Relaxed structures from a DFT study of an ordered monolayer of the thiol C2H6S (R-SH → RS* + H*, R = ethyl, H* on a surface anion) on bare GaN(10-10)

They can include metastable forms, forms that only their symmetry keeps from distorting, and reference structures, such as a clean host or a free molecule. Many lattices were held, and may come from another functional. Learned potentials proposed many of the starting structures, and made any amorphous part.

A slab (4 C, 24 Ga, 12 H, 24 N and 2 S atoms), relaxed in rev-vdW-DF2 with the first 24 atoms held:
66
Lattice="8.3763 4.5474 0 -2.4687 4.5474 0 0 0 30" pbc="T T F"
N 0.464 2.475 1
N 3.256 3.991 1
N 6.048 5.507 1
Ga 1.319 0.9 1.248
Ga 4.111 2.416 1.248
Ga 6.903 3.932 1.248
Ga -1.228 2.262 1.797
Ga 1.564 3.777 1.797
Ga 4.356 5.293 1.797
N -2.155 3.97 1.881
N 0.637 5.486 1.881
N 3.429 7.002 1.881
N -0.935 1.723 3.729
N 1.857 3.239 3.729
N 4.649 4.754 3.729
Ga -0.011 0.02 3.779
Ga 2.781 1.536 3.779
Ga 5.573 3.052 3.779
Ga 0.163 3.03 4.622
Ga 2.955 4.546 4.622
N -0.769 4.747 4.649
Ga 5.747 6.062 4.622
N 2.023 6.263 4.649
N 4.815 7.778 4.649
Ga 1.387 0.766 6.504
Ga 4.196 2.282 6.515
N 0.441 2.468 6.475
Ga 6.968 3.791 6.522
N 3.28 4.006 6.483
N 6.042 5.514 6.529
Ga 1.558 3.793 7.346
N -2.168 3.996 7.448
N 0.619 5.498 7.399
Ga -1.231 2.28 7.451
Ga 4.344 5.309 7.479
N 3.419 7.032 7.46
N 1.864 3.209 9.144
N -0.909 1.741 9.348
Ga 8.356 4.558 9.279
Ga 0.383 6.092 9.263
N 4.632 4.735 9.383
Ga 3.055 7.539 9.353
Ga 0.241 3.08 10.187
Ga 2.824 4.57 10.156
N -0.766 4.744 10.158
N 1.998 6.248 10.224
N 4.821 7.754 10.174
Ga 5.759 6.047 10.301
H -0.91 5.061 11.128
H 4.659 8.115 11.132
S 1.672 3.288 12.098
S 6.438 5.616 12.423
H 0.867 5.518 12.533
H 4.896 2.983 12.579
H 4.033 5.359 12.749
H -1.123 3.998 13.147
C 0.978 4.618 13.159
C 4.928 5.04 13.309
C 4.94 3.533 13.534
C -0.316 4.232 13.859
H 1.773 4.83 13.893
H 4.069 3.224 14.139
H 5.856 3.233 14.069
H 4.912 5.582 14.268
H -0.181 3.344 14.495
H -0.656 5.071 14.489

A slab (4 C, 24 Ga, 12 H, 24 N and 2 S atoms), relaxed in rev-vdW-DF2 with the first 24 atoms held:
66
Lattice="8.3763 4.5474 0 -2.4687 4.5474 0 0 0 30" pbc="T T F"
N 0.464 2.475 1
N 3.256 3.991 1
N 6.048 5.507 1
Ga 1.319 0.9 1.248
Ga 4.111 2.416 1.248
Ga 6.903 3.932 1.248
Ga -1.228 2.262 1.797
Ga 1.564 3.777 1.797
Ga 4.356 5.293 1.797
N -2.155 3.97 1.881
N 0.637 5.486 1.881
N 3.429 7.002 1.881
N -0.935 1.723 3.729
N 1.857 3.239 3.729
N 4.649 4.754 3.729
Ga -0.011 0.02 3.779
Ga 2.781 1.536 3.779
Ga 5.573 3.052 3.779
Ga 0.163 3.03 4.622
Ga 2.955 4.546 4.622
N -0.769 4.747 4.649
Ga 5.747 6.062 4.622
N 2.023 6.263 4.649
N 4.815 7.778 4.649
Ga 1.394 0.76 6.518
Ga 4.185 2.282 6.51
N 0.457 2.476 6.493
Ga 6.978 3.796 6.512
N 3.266 4.003 6.491
N 6.036 5.507 6.499
Ga 1.567 3.799 7.393
N 0.633 5.514 7.431
Ga 7.127 6.819 7.419
N 3.414 7.028 7.441
N 6.2 8.538 7.437
Ga 4.347 5.31 7.452
N 1.881 3.229 9.249
Ga 5.581 3.056 9.277
Ga -2.426 4.562 9.321
N 4.641 4.755 9.317
Ga 0.283 6.039 9.313
N 7.441 6.25 9.295
Ga 0.119 3.151 9.976
N -0.766 4.747 10.217
N 2.034 6.256 10.167
N 4.83 7.75 10.163
Ga 2.938 4.53 10.268
Ga 5.759 6.038 10.293
H 1.856 6.583 11.131
H 4.638 8.101 11.122
H 0.111 1.476 11.986
S 2.902 3.688 12.359
S 6.159 5.408 12.432
H -0.82 2.848 12.697
C -0.638 1.761 12.751
H 2.927 6.068 12.938
H 0.54 5.243 13.324
C 2.708 5.139 13.485
C -0.098 1.377 14.124
C 1.316 5.172 14.102
H 0.061 0.289 14.188
H 0.866 1.879 14.3
H 3.492 5.037 14.25
H 1.126 4.266 14.698
H 1.216 6.049 14.764
H -0.8 1.669 14.92

A slab (4 C, 24 Ga, 12 H, 24 N and 2 S atoms), relaxed in rev-vdW-DF2 with the first 24 atoms held:
66
Lattice="-8.053 1.5158 0 -0.3234 -6.0632 0 0 0 30" pbc="T T F"
N -2.652 -5.104 1
N -7.912 -2.072 1
N -5.12 -0.557 1
Ga -7.057 -3.647 1.248
Ga -4.265 -2.131 1.248
Ga -1.473 -0.616 1.248
Ga -1.551 -3.802 1.797
Ga -6.812 -0.77 1.797
Ga -4.02 0.746 1.797
N -5.271 -3.609 1.881
N -2.479 -2.093 1.881
N -7.74 0.939 1.881
N -1.259 -4.341 3.729
N -6.519 -1.309 3.729
N -3.727 0.207 3.729
Ga -0.334 -6.043 3.779
Ga -5.595 -3.012 3.779
Ga -2.803 -1.496 3.779
Ga -2.953 -4.549 4.622
N -6.677 -4.348 4.649
N -3.885 -2.832 4.649
Ga -8.214 -1.517 4.622
N -1.093 -1.316 4.649
Ga -5.422 -0.001 4.622
N -2.64 -5.097 6.476
Ga -6.987 -3.777 6.512
Ga -4.191 -2.267 6.514
N -7.916 -2.061 6.52
Ga -1.398 -0.755 6.509
N -5.14 -0.557 6.483
Ga -4.357 -5.29 7.365
Ga -1.566 -3.795 7.448
N -5.3 -3.576 7.43
N -2.476 -2.078 7.414
Ga -6.814 -0.752 7.462
N -7.755 0.965 7.452
N -3.705 0.183 9.154
Ga -0.34 -6.05 9.288
N -1.282 -4.36 9.346
Ga -5.536 -2.988 9.315
Ga -2.834 -1.553 9.275
N -6.508 -1.285 9.369
Ga -3.082 -4.499 10.163
N -6.664 -4.367 10.173
N -3.886 -2.811 10.198
N -1.095 -1.328 10.178
Ga -5.317 0.033 10.204
Ga -0.176 -3.053 10.287
H -6.824 -4.01 11.131
H -1.313 -1.031 11.142
S -3.828 0.351 12.114
H -5.026 -3.472 12.358
S -8.066 -2.227 12.439
H -6.981 -0.044 12.472
C -4.773 -4.269 13.074
C -7.386 -0.712 13.249
H -2.796 -3.486 13.511
H -1.222 -1.155 13.49
H -5.686 -4.597 13.594
H -6.528 -1.039 13.859
C -3.711 -3.777 14.049
C -0.365 -1.493 14.095
H -4.089 -2.893 14.589
H -7.964 0.913 14.562
H -3.447 -4.549 14.787
H -0.758 -2.141 14.893

A slab (2 C, 16 Ga, 6 H, 16 N and 1 S atoms), relaxed in rev-vdW-DF2 with the first 16 atoms held:
41
Lattice="5.5842 3.0316 0 -2.4687 4.5474 0 0 0 30" pbc="T T F"
N 0.464 2.475 1
N 3.256 3.991 1
Ga 1.319 0.9 1.248
Ga 4.111 2.416 1.248
Ga -1.228 2.262 1.797
Ga 1.564 3.777 1.797
N -2.155 3.97 1.881
N 0.637 5.486 1.881
N -0.935 1.723 3.729
N 1.857 3.239 3.729
Ga -0.011 0.02 3.779
Ga 2.781 1.536 3.779
Ga 0.163 3.03 4.622
Ga 2.955 4.546 4.622
N -0.769 4.747 4.649
N 2.023 6.263 4.649
Ga 1.394 0.761 6.514
Ga 4.187 2.276 6.52
N 0.463 2.476 6.489
N 3.254 3.996 6.502
Ga -1.228 2.288 7.415
Ga 1.543 3.789 7.412
N -2.163 4 7.436
N 0.616 5.506 7.436
N -0.911 1.722 9.293
Ga 5.55 3.015 9.32
N 1.852 3.213 9.289
Ga 0.36 6.075 9.321
Ga 2.887 4.667 9.957
N -0.763 4.725 10.163
N 2.023 6.265 10.207
Ga 0.178 3.024 10.288
H -0.941 5.057 11.128
H 3.828 3.646 12.116
S 0.598 2.502 12.437
H 3.828 6.202 12.535
C -1.124 2.471 13.107
C 3.861 4.105 13.125
H 2.836 4.116 13.526
H 4.472 3.419 13.733
H -1.049 2.877 14.127

A slab (2 C, 16 Ga, 6 H, 16 N and 1 S atoms), relaxed in rev-vdW-DF2 with the first 16 atoms held:
41
Lattice="5.5842 3.0316 0 -2.4687 4.5474 0 0 0 30" pbc="T T F"
N 0.464 2.475 1
N 3.256 3.991 1
Ga 1.319 0.9 1.248
Ga 4.111 2.416 1.248
Ga -1.228 2.262 1.797
Ga 1.564 3.777 1.797
N -2.155 3.97 1.881
N 0.637 5.486 1.881
N -0.935 1.723 3.729
N 1.857 3.239 3.729
Ga -0.011 0.02 3.779
Ga 2.781 1.536 3.779
Ga 0.163 3.03 4.622
Ga 2.955 4.546 4.622
N -0.769 4.747 4.649
N 2.023 6.263 4.649
Ga 1.401 0.77 6.515
Ga 4.178 2.27 6.517
N 0.485 2.493 6.492
N 3.23 3.98 6.495
Ga -1.236 2.277 7.357
N -2.159 3.991 7.402
Ga 1.553 3.797 7.478
N 0.614 5.513 7.47
N -0.92 1.7 9.161
Ga 3.066 7.546 9.265
N 1.862 3.234 9.429
Ga 0.388 6.091 9.361
Ga 0.087 2.99 10.196
N -0.773 4.735 10.164
Ga 2.996 4.673 10.172
N 2.046 6.28 10.23
H -0.976 5.019 11.132
S -0.861 1.904 12.127
H 3.356 6.87 12.581
H 0.207 4.616 12.954
C -1.502 3.265 13.178
C -0.396 4.144 13.749
H 3.522 5.802 13.987
H 0.29 3.562 14.384
H -0.835 4.951 14.358

A slab (2 C, 16 Ga, 6 H, 16 N and 1 S atoms), relaxed in rev-vdW-DF2 with the first 16 atoms held:
41
Lattice="0.3234 6.0632 0 -5.2608 3.0316 0 0 0 30" pbc="T T F"
N -4.797 5.507 1
N -2.005 7.022 1
Ga -3.942 3.932 1.248
Ga -1.15 5.448 1.248
Ga -1.228 2.262 1.797
Ga -3.697 6.809 1.797
N -2.155 3.97 1.881
N -4.624 8.518 1.881
N -0.935 1.723 3.729
N -3.404 6.27 3.729
Ga -0.011 0.02 3.779
Ga -2.48 4.567 3.779
N -3.561 3.231 4.649
N -0.769 4.747 4.649
Ga -5.098 6.062 4.622
Ga -2.306 7.578 4.622
Ga -3.874 3.803 6.51
Ga -1.068 5.298 6.52
N -4.801 5.522 6.504
N -2.003 7.015 6.49
Ga -1.253 2.274 7.41
N -2.182 3.991 7.431
Ga -3.689 6.837 7.424
N -4.626 8.546 7.435
N -0.952 1.696 9.276
Ga -2.443 4.555 9.312
Ga 0.292 6.045 9.316
N -3.373 6.266 9.32
Ga 0.088 3.141 9.95
N -3.559 3.217 10.162
N -0.771 4.738 10.177
Ga -2.287 7.557 10.328
H -3.728 3.496 11.14
H -4.055 5.446 12.231
H -1.514 5.106 12.361
S -2.167 1.432 12.534
C -2.061 5.748 13.068
C -3.522 5.345 13.198
H -3.614 4.292 13.517
H -4.065 5.981 13.913
H -1.557 5.687 14.046

A slab (4 C, 40 Ga, 12 H, 40 N and 2 S atoms), relaxed in rev-vdW-DF2 with the first 40 atoms held:
98
Lattice="-2.1454 10.6106 0 -8.053 1.5158 0 0 0 30" pbc="T T F"
N -2.328 0.959 1
N -7.589 3.991 1
N -4.797 5.507 1
N -2.005 7.022 1
N -7.266 10.054 1
Ga -6.734 2.416 1.248
Ga -3.942 3.932 1.248
Ga -1.15 5.448 1.248
Ga -6.411 8.479 1.248
Ga -3.619 9.995 1.248
Ga -1.228 2.262 1.797
Ga -6.489 5.293 1.797
Ga -3.697 6.809 1.797
Ga -8.957 9.841 1.797
Ga -6.165 11.357 1.797
N -4.948 2.455 1.881
N -2.155 3.97 1.881
N -7.416 7.002 1.881
N -4.624 8.518 1.881
N -9.885 11.549 1.881
N -0.935 1.723 3.729
N -6.196 4.754 3.729
N -3.404 6.27 3.729
N -8.665 9.302 3.729
N -5.873 10.818 3.729
Ga -0.011 0.02 3.779
Ga -5.272 3.052 3.779
Ga -2.48 4.567 3.779
Ga -7.74 7.599 3.779
Ga -4.948 9.115 3.779
Ga -2.63 1.514 4.622
N -6.354 1.715 4.649
N -3.561 3.231 4.649
Ga -7.89 4.546 4.622
Ga -5.098 6.062 4.622
N -8.822 6.263 4.649
Ga -2.306 7.578 4.622
N -6.03 7.778 4.649
N -3.238 9.294 4.649
Ga -7.567 10.609 4.622
N -2.318 0.958 6.477
Ga -6.667 2.278 6.524
Ga -3.866 3.794 6.512
N -7.603 3.999 6.517
N -4.799 5.506 6.489
Ga -9.122 6.82 6.526
N -1.995 7.029 6.516
Ga -6.342 8.344 6.509
Ga -3.531 9.85 6.523
N -7.277 10.053 6.477
Ga -4.033 0.772 7.362
Ga -1.258 2.258 7.437
N -4.956 2.49 7.422
N -2.174 3.985 7.446
Ga -6.491 5.322 7.415
Ga -3.712 6.816 7.408
N -4.641 8.522 7.411
Ga -8.952 9.885 7.434
N -7.423 7.038 7.452
N -9.901 11.585 7.457
N -5.863 10.794 9.154
Ga -5.31 2.997 9.304
Ga -2.43 4.556 9.326
N -6.178 4.747 9.292
N -3.405 6.244 9.293
Ga -7.756 7.563 9.342
Ga -4.902 9.116 9.268
N -0.975 1.681 9.373
N -8.609 9.311 9.367
Ga -10.175 12.112 9.417
Ga -7.96 4.659 9.978
Ga -2.37 7.711 9.958
Ga -2.72 1.447 10.221
N -6.348 1.74 10.231
N -3.554 3.204 10.173
N -8.821 6.262 10.219
N -6.006 7.774 10.164
N -3.261 9.288 10.2
Ga -7.528 10.759 10.172
Ga -5.096 6.048 10.269
H -3.741 3.556 11.127
H -6.15 8.078 11.138
H -2.022 6.302 12.064
S -5.866 10.92 12.104
S -4.898 5.444 12.437
H -4.133 7.771 12.497
H -5.058 2.268 12.591
C -2.397 6.59 13.065
C -3.897 6.862 13.074
C -4.42 1.608 13.198
H -2.659 2.894 13.224
H -1.84 7.48 13.408
H -2.139 5.745 13.722
H -5.073 1.073 13.906
C -3.321 2.365 13.93
H -4.251 7.037 14.101
H -2.702 1.686 14.536
H -3.767 3.124 14.592

A slab (4 C, 40 Ga, 12 H, 40 N and 2 S atoms), relaxed in rev-vdW-DF2 with the first 40 atoms held:
98
Lattice="-2.1454 10.6106 0 -8.053 1.5158 0 0 0 30" pbc="T T F"
N -2.328 0.959 1
N -7.589 3.991 1
N -4.797 5.507 1
N -2.005 7.022 1
N -7.266 10.054 1
Ga -6.734 2.416 1.248
Ga -3.942 3.932 1.248
Ga -1.15 5.448 1.248
Ga -6.411 8.479 1.248
Ga -3.619 9.995 1.248
Ga -1.228 2.262 1.797
Ga -6.489 5.293 1.797
Ga -3.697 6.809 1.797
Ga -8.957 9.841 1.797
Ga -6.165 11.357 1.797
N -4.948 2.455 1.881
N -2.155 3.97 1.881
N -7.416 7.002 1.881
N -4.624 8.518 1.881
N -9.885 11.549 1.881
N -0.935 1.723 3.729
N -6.196 4.754 3.729
N -3.404 6.27 3.729
N -8.665 9.302 3.729
N -5.873 10.818 3.729
Ga -0.011 0.02 3.779
Ga -5.272 3.052 3.779
Ga -2.48 4.567 3.779
Ga -7.74 7.599 3.779
Ga -4.948 9.115 3.779
Ga -2.63 1.514 4.622
N -6.354 1.715 4.649
N -3.561 3.231 4.649
Ga -7.89 4.546 4.622
Ga -5.098 6.062 4.622
N -8.822 6.263 4.649
Ga -2.306 7.578 4.622
N -6.03 7.778 4.649
N -3.238 9.294 4.649
Ga -7.567 10.609 4.622
N -2.326 0.957 6.49
Ga -6.66 2.28 6.521
Ga -3.865 3.793 6.513
N -7.595 3.998 6.506
Ga -1.071 5.301 6.521
N -4.801 5.505 6.49
N -2.011 7.02 6.502
Ga -6.338 8.346 6.513
Ga -3.54 9.85 6.523
N -7.261 10.066 6.497
Ga -4.013 0.781 7.415
Ga -1.249 2.265 7.428
N -4.956 2.489 7.433
N -2.172 3.987 7.435
Ga -6.491 5.317 7.419
Ga -3.727 6.821 7.41
N -7.421 7.034 7.441
N -4.65 8.537 7.437
Ga -8.971 9.873 7.381
N -9.9 11.579 7.437
N -0.951 1.697 9.312
Ga -5.293 3.022 9.318
Ga -2.437 4.551 9.316
N -6.182 4.759 9.303
N -3.414 6.241 9.281
Ga -7.75 7.542 9.328
Ga -4.904 9.119 9.319
N -8.633 9.274 9.3
N -5.839 10.82 9.287
Ga -10.193 12.124 9.375
Ga -2.379 7.694 9.935
Ga -7.618 10.764 9.944
Ga -7.967 4.664 9.985
N -3.555 3.209 10.149
N -6.353 1.728 10.2
N -8.83 6.271 10.216
N -6.016 7.77 10.181
N -3.235 9.284 10.184
Ga -2.615 1.499 10.332
Ga -5.083 6.046 10.29
H -3.739 3.541 11.115
H -6.162 8.054 11.161
H -7.808 3.61 12.012
H -2.43 5.998 12.019
H -2.793 10.36 12.282
S -4.768 5.421 12.433
S -2.637 1.112 12.549
C -3.165 6.256 12.806
H -3.323 7.348 12.818
C -0.941 0.546 12.982
C -7.968 3.185 13.027
H -6.981 2.812 13.346
H -8.281 4.011 13.682
H -3.193 10.707 13.983
H -2.461 4.681 14.125
C -2.633 5.768 14.149
H -1.679 6.267 14.382
H -3.345 5.988 14.959

A slab (4 C, 40 Ga, 12 H, 40 N and 2 S atoms), relaxed in rev-vdW-DF2 with the first 40 atoms held:
98
Lattice="-13.6372 -1.5158 0 -0.3234 -6.0632 0 0 0 30" pbc="T T F"
N -5.444 -6.62 1
N -13.497 -5.104 1
N -2.652 -5.104 1
N -10.705 -3.588 1
N -7.912 -2.072 1
Ga -12.642 -6.679 1.248
Ga -9.85 -5.163 1.248
Ga -7.057 -3.647 1.248
Ga -4.265 -2.131 1.248
Ga -1.473 -0.616 1.248
Ga -4.343 -5.317 1.797
Ga -12.396 -3.802 1.797
Ga -1.551 -3.802 1.797
Ga -9.604 -2.286 1.797
Ga -6.812 -0.77 1.797
N -10.855 -6.64 1.881
N -8.063 -5.125 1.881
N -5.271 -3.609 1.881
N -13.324 -2.093 1.881
N -2.479 -2.093 1.881
N -4.051 -5.856 3.729
N -12.104 -4.341 3.729
N -1.259 -4.341 3.729
N -9.312 -2.825 3.729
N -6.519 -1.309 3.729
Ga -11.179 -6.043 3.779
Ga -0.334 -6.043 3.779
Ga -8.387 -4.527 3.779
Ga -5.595 -3.012 3.779
Ga -2.803 -1.496 3.779
N -12.261 -7.38 4.649
Ga -5.745 -6.065 4.622
N -9.469 -5.864 4.649
Ga -2.953 -4.549 4.622
N -6.677 -4.348 4.649
Ga -11.006 -3.033 4.622
Ga -0.161 -3.033 4.622
N -3.885 -2.832 4.649
Ga -8.214 -1.517 4.622
N -1.093 -1.316 4.649
Ga -12.572 -6.809 6.509
N -5.452 -6.613 6.483
Ga -9.763 -5.318 6.526
N -13.517 -5.104 6.491
N -2.635 -5.097 6.489
Ga -6.985 -3.783 6.529
N -10.699 -3.599 6.479
Ga -4.191 -2.262 6.51
N -7.915 -2.061 6.531
Ga -1.397 -0.758 6.517
Ga -7.133 -6.786 7.435
N -10.872 -6.647 7.422
Ga -4.35 -5.284 7.37
Ga -12.415 -3.774 7.369
N -5.278 -3.565 7.436
Ga -9.629 -2.301 7.431
N -2.491 -2.09 7.422
N -13.337 -2.047 7.442
N -8.08 -5.085 7.46
Ga -1.559 -3.794 7.46
N -4.026 -5.88 9.165
N -12.105 -4.373 9.164
Ga -11.135 -6.051 9.275
Ga -5.629 -3.053 9.32
Ga -2.737 -1.506 9.282
Ga -0.053 -0.015 9.331
Ga -8.351 -4.562 9.419
N -1.261 -4.339 9.418
N -9.349 -2.866 9.374
N -6.476 -1.298 9.367
Ga -8.29 -1.39 9.981
N -9.495 -5.865 10.207
Ga -5.702 -5.917 10.151
Ga -3.022 -4.606 10.224
Ga -13.783 -4.413 10.165
N -6.666 -4.326 10.235
Ga -11.099 -3.099 10.211
N -3.867 -2.845 10.169
N -11.926 -1.332 10.173
N -1.111 -1.3 10.215
H -12.391 -7.068 11.138
H -4.023 -2.512 11.13
S -4.036 -5.705 12.139
S -12.144 -4.154 12.131
H -13.616 -2.255 12.388
H -5.551 -3.854 12.46
C -4.866 -4.399 13.13
H -3.236 -2.945 13.117
C -12.982 -2.824 13.087
H -12.196 -2.172 13.498
C -3.871 -3.489 13.835
H -0.973 -2.569 13.767
H -5.487 -4.941 13.861
C -0.197 -1.916 14.194
H -4.404 -2.734 14.438
H -3.209 -4.06 14.504
H -0.704 -1.118 14.76
H -13.228 -4.026 14.893

A slab (4 C, 40 Ga, 12 H, 40 N and 2 S atoms), relaxed in rev-vdW-DF2 with the first 40 atoms held:
98
Lattice="-2.1454 10.6106 0 -8.053 1.5158 0 0 0 30" pbc="T T F"
N -2.328 0.959 1
N -7.589 3.991 1
N -4.797 5.507 1
N -2.005 7.022 1
N -7.266 10.054 1
Ga -6.734 2.416 1.248
Ga -3.942 3.932 1.248
Ga -1.15 5.448 1.248
Ga -6.411 8.479 1.248
Ga -3.619 9.995 1.248
Ga -1.228 2.262 1.797
Ga -6.489 5.293 1.797
Ga -3.697 6.809 1.797
Ga -8.957 9.841 1.797
Ga -6.165 11.357 1.797
N -4.948 2.455 1.881
N -2.155 3.97 1.881
N -7.416 7.002 1.881
N -4.624 8.518 1.881
N -9.885 11.549 1.881
N -0.935 1.723 3.729
N -6.196 4.754 3.729
N -3.404 6.27 3.729
N -8.665 9.302 3.729
N -5.873 10.818 3.729
Ga -0.011 0.02 3.779
Ga -5.272 3.052 3.779
Ga -2.48 4.567 3.779
Ga -7.74 7.599 3.779
Ga -4.948 9.115 3.779
Ga -2.63 1.514 4.622
N -6.354 1.715 4.649
N -3.561 3.231 4.649
Ga -7.89 4.546 4.622
Ga -5.098 6.062 4.622
N -8.822 6.263 4.649
Ga -2.306 7.578 4.622
N -6.03 7.778 4.649
N -3.238 9.294 4.649
Ga -7.567 10.609 4.622
N -2.319 0.957 6.476
Ga -6.666 2.279 6.523
Ga -3.865 3.794 6.513
N -7.602 4.001 6.517
N -4.798 5.506 6.49
Ga -9.122 6.82 6.528
N -1.994 7.029 6.516
Ga -6.343 8.343 6.51
Ga -3.53 9.849 6.522
N -7.279 10.053 6.478
Ga -4.034 0.772 7.361
Ga -1.258 2.257 7.434
N -4.956 2.491 7.423
N -2.173 3.985 7.449
Ga -6.49 5.326 7.417
Ga -3.709 6.814 7.408
N -4.64 8.519 7.406
Ga -8.954 9.884 7.438
N -7.425 7.04 7.457
N -9.9 11.585 7.453
N -5.864 10.791 9.15
Ga -5.31 3.002 9.305
Ga -2.424 4.553 9.332
N -6.175 4.756 9.296
N -3.396 6.24 9.292
Ga -7.761 7.567 9.349
Ga -4.904 9.112 9.26
N -0.974 1.681 9.367
N -8.614 9.313 9.377
Ga -10.171 12.11 9.411
Ga -7.961 4.658 9.967
Ga -2.376 7.709 9.975
Ga -2.717 1.442 10.218
N -6.347 1.741 10.232
N -3.553 3.2 10.175
N -8.818 6.261 10.237
N -6.01 7.77 10.164
N -3.263 9.29 10.183
Ga -7.526 10.761 10.172
Ga -5.076 6.058 10.271
H -3.764 3.534 11.131
H -6.111 8.101 11.135
S -5.85 10.918 12.101
H -7.092 3.845 12.216
S -4.669 5.573 12.441
H -6.96 6.43 12.523
H -5.021 2.28 12.568
C -6.382 5.708 13.122
C -4.397 1.616 13.185
H -2.638 2.9 13.218
C -7.11 4.372 13.19
H -8.161 4.509 13.495
H -5.064 1.094 13.89
C -3.297 2.367 13.922
H -6.628 3.688 13.905
H -6.274 6.141 14.129
H -2.679 1.682 14.522
H -3.737 3.125 14.59
